Simulation summary

1. SiO2 layer on Si(111), Si dangling bond (backed by three Si, a centre of the Pb family) near the interface, 0.8 Å into the Si from interface 2: TASK (remark: one site in one model; shallow levels aren't counted) stable charge state at the Si VBM 0.00 e, q at E_F = E_CBM of Si -1 e
2. interstitial H near the Si4O5N2/Si(001) interface, 0.5 Å into the Si from interface 2, bonded to 1 N at charge +1, bonded to 1 Si at charge -1: hybrid DFT (HSE06) (remark: one site in one model; shallow levels aren't counted; its depth differs with its charge) stable charge state at the Si VBM 1 e, q at E_F = E_CBM of Si -1 e
3. O vacancy near the interfaces of HfO2 over SiO2 on Si(001), 0.1 Å into the amorphous HfO2 from interface 2, the first interface of SiO2 with HfO2, at a site bonded to 2 Hf + 1 Si: HISS (remark: one site in one model; shallow levels aren't counted; a nearby site is lower; a lower state of another sort isn't counted; the defect moves or rebonds away from this site; includes a wider rearrangement of the stack; a lower structure may be missing) stable charge state at the Si VBM 2 e, q at E_F = E_CBM of Si 0.00 e
4. interstitial H near the interface of Hf0.5Zr0.5O2/SiO2 on Si(001), 1.4 Å into the amorphous Hf0.5Zr0.5O2 from interface 3, the second interface of SiO2 with Hf0.5Zr0.5O2, bonded to 1 O at charge +1, bonded to 1 Hf + 1 Zr at charge -1: TASK (remark: one site in one model; shallow levels aren't counted) stable charge state at the Si VBM 1 e, q at E_F = E_CBM of Si -1 e
5. nitrogen vacancy near the Si3N4/Si(001) interface, 0.5 Å into the Si from interface 2, at a site bonded to 3 Si: HISS (remark: one site in one model; shallow levels aren't counted) stable charge state at the Si VBM 1 e, q at E_F = E_CBM of Si -1 e
6. oxygen vacancy near the Al2O3/Si(001) interface, 3.8 Å into the amorphous Al2O3 from interface 2, the lower (001) face of Si against Al2O3, at a site bonded to 3 Al: DFT (r2SCAN) (remark: one site in one model; shallow levels aren't counted; includes a wider rearrangement of the stack; a lower structure may be missing) stable charge state at the Si VBM 2 e, q at E_F = E_CBM of Si 0.00 e